Formula	Space group	Method	Theoretical bandgap energy [eV]
cubic AlB₃P₄	P-43m, cubic	HSE06@PBE	1.63